DFT results

Calculations on monoclinic MnPd5 (C2/m) with r2SCAN+rVV10 (remark: not the ground state) yield an energy of formation of -0.3 eV per atom.

Calculations on Ti3MoRu2 (P4/mmm) with HSE06 (remark: doubtful: it includes the strain energy of another functional's geometry) yield an energy of formation of -0.7 eV per atom.

With LAK, we obtain for rhombohedral SnGeO3 (R-3) (remark: doubtful: it includes the strain energy of another functional's geometry) an energy of formation of -1.6 eV per atom.

Calculations on hexagonal TiRhAs (P-62m) with OFR2 (remark: doubtful: it includes the strain energy of another functional's geometry) yield an energy of formation of -0.9 eV per atom.

Calculations on tetragonal Ru4FeGa5 (P4/mmm) with HSE06 (remark: doubtful: it includes the strain energy of another functional's geometry) yield an energy of formation of -0.4 eV per atom.

With PBEsol, we obtain for HgIn2PbICl3 (Cm) an energy of formation of -0.8 eV per atom.

With r2SCAN+D3(BJ), we obtain for a two-dimensional structure of trigonal La2PbI2 (P-3m1) (layer number N = 1) an energy of formation of -1.5 eV per atom.

Calculations on monoclinic NbMoS4 (Cm) with r2SCAN+rVV10 (remark: doubtful: it includes the strain energy of another functional's geometry) yield an energy of formation of -1.1 eV per atom.

Calculations on tetragonal LaNb2Al4 (I4/mmm) with PET-MAD-S 1.6 (machine-learned potential) yield an energy of formation of -0.4 eV per atom.

With PET-OMAD-S (machine-learned potential), we obtain for orthorhombic Ir4Pb3Ge (Pmm2) an energy of formation of 0.2 eV per atom.

With LDA, we obtain for cubic Y4Ir7Ge6 (Im-3m) (remark: doubtful: it includes the strain energy of another functional's geometry) an energy of formation of -0.9 eV per atom.

With HSE06, we obtain for tetragonal Ta4FePt (P4/mcc) (remark: doubtful: it includes the strain energy of another functional's geometry) an energy of formation of -0.1 eV per atom.

As measured, TiS (P63/mmc) has a formation enthalpy of -65 kcal/mol (298 K). With HSE06, we obtain for TiS (P63/mmc) (remark: doubtful: it includes the strain energy of another functional's geometry) an energy of formation of -1.5 eV per atom.

Calculations on hexagonal Y3CuAl5 (P-62m) with LDA (remark: doubtful: it includes the strain energy of another functional's geometry) yield an energy of formation of -0.5 eV per atom.

With rev-vdW-DF2, we obtain for trigonal YPd2ZnGa2 (P-3m1) (remark: doubtful: it includes the strain energy of another functional's geometry) an energy of formation of -0.7 eV per atom.

With vdW-DF, we obtain for V4Mo2MnFe (Pmm2) (remark: doubtful: it includes the strain energy of another functional's geometry) an energy of formation of -0.1 eV per atom.